DFT results

Calculations on trigonal platinum monogermanide in P3m1 with PBEsol yield a calculated band gap of 0.00 eV. Measurements on PtGe (phase not stated) find a band gap of 0 eV (a metal, no gap).
With r2SCAN, we obtain for Sr2Pt2Ga in C2/m an average volume per atom of 23.7 A^3/atom.
With r²SCAN+D3(BJ)-ATM, we obtain for monoclinic ScInSe2O6F2 in Pm an electron effective mass m* of 1.63 m_0.
Calculations on hexagonal YZrB4 in P6/mmm with LDA yield a K0 of 219 GPa.